{"formula": "W4Se5S3", "sg": "Cm", "case": "-0.75% uniaxial strain along [010]", "xc": "r2SCAN+D3(BJ)", "unit cell dimension a [angstrom]": 26.35, "b [angstrom]": 3.225, "lattice constant c [angstrom]": 5.628, "ρ_calc [g/cc]": 8.697, "avg. NN distance rNN [angstrom]": 2.454, "minimum distance from S to its nearest neighbors [angstrom]": 2.400}
{"formula": "BaLaKS3", "sg": "Cmcm", "xc": "r²SCAN", "remark": "doubtful: the cell's symmetry or starting geometry may have kept it from a lower structure", "harmonic average of the effective mass of holes over crystal directions [m_e]": 2.209}
{"formula": "GaAl5As6", "sg": "Pmm2", "case": "under 0.5 GPa pressure", "xc": "GGA-PBEsol", "V/N [A^3/atom]": 23}
{"formula": "Rb2VF4", "sg": "I4/mmm", "case": "spins parallel", "xc": "HSE", "net spin moment [Bohr magnetons per atom]": 0.4}
{"formula": "HfMn2Cu", "sg": "P4/mmm", "xc": "GGA-PBEsol", "ρ_calc [g/cc]": 10.54, "avg. NN distance rNN [angstrom]": 2.596, "unit cell dimension a [angstrom]": 3.108, "lattice constant c [angstrom]": 5.738, "mean distance d_avg of the 13 nearest atoms from the Mn site [angstrom]": 2.775}
{"formula": "Mg4Hg2S5Se", "sg": "P3m1", "xc": "GGA-PBEsol", "average electron effective mass [m_e]": 0.10}
{"formula": "BeCaO2", "sg": "I-42d", "case": "+1% (001) biaxial strain", "xc": "HSE", "computed band gap Eg [eV]": 6.6}
{"formula": "FePtO3", "sg": "Cmmm", "xc": "r²SCAN", "average DOS within approximately ±0.2 eV of the Fermi level [states/eV per atom]": 0.328, "spin polarization P close to the Fermi level [%]": -49.22, "maximum spin magnetic moment on a single atom [Bohr magnetons]": 3.752}